- hydroxylated monoclinic HfO2(-111), with 2.3 terminal OH, 2.3 bridging OH and 2.3 H2O per nm², recoil ejection of Hf from the surface, Hf knocked outward at 0° to the surface normal, starting 2.31 Å below the highest atom, 6 Hf-O bonds to the substrate, 1.31 nm² supercell at 0 K: RPBE on r2SCAN geometries (remark: not checked against measurements) unrelaxed removal energy of neutral Hf (all atoms fixed) 22.30 eV